Computed values

Ir1 Pa1 S4 (Cccm)
functional: r2SCAN
E above hull: 33 meV atom⁻¹
cohesion energy: 5.43 eV atom⁻¹
crystallographic density D_x: 6.83 g/cm3
energy of formation including the spin-orbit interaction: -1.216 eV atom⁻¹

Fe1 Te2 Zr6 (P-62m)
functional: r2SCAN
occupation n_4d per Zr atom: 3.2
E_F-referenced center of mass of the occupied Zr 4d partial DOS: -1.83 eV
occupation n_3d per Fe atom: 6.8
E_F-referenced center of mass of the occupied Fe 3d partial DOS: -2.16 eV
occupation n_5s per Te atom: 1.6
E_F-referenced center of mass of the occupied Te 5s partial DOS: -13.19 eV